DFT results

[r²SCAN] CsCl-type LaAg (Pm-3m): net moment = 0.00 μB/atom
[r²SCAN+U] Ca4Mn2RuO9 (P1): net moment = 0.00 μB/atom
[r²SCAN+rVV10] RbLu2TaO6 (P21/m): net moment = 0.00 μB/atom
[HSEsol] Rb2Pt3S4 (Fmmm): net moment = 0.00 μB/atom
[r²SCAN] NaMoClF3 (Cc): net moment = 0.00 μB/atom
[r²SCAN+U+rVV10] FeOsCl8 (Cmcm): net moment = 0.00 μB/atom
[r²SCAN] BiNiO3 (bismuth nickel oxide) (R3c): net moment = 0.00 μB/atom
[r²SCAN] Na2FeCrS4 (P2/m): net moment = 0.00 μB/atom
[r²SCAN] SrNiSi2 (Cmcm): net moment = 0.00 μB/atom
[HSEsol] Cs2Be3TeSe3 (Cc): net moment = 0.00 μB/atom
[r²SCAN+D4] quartz-type germanium oxide: net moment = 0.00 μB/atom
[r²SCAN+rVV10] ThTiI6 (R3) (remark: the magnetic order is undecided): net moment = 0.00 μB/atom